Hf₃TiPt₆Ni₆ (No. 42) / DFT-PBEsol / excess enthalpy over a mechanical mixture of Pmmm Ti₂Pt₃Ni₃ and Pmmm Hf₂Pt₃Ni₃: 5.704 meV/atom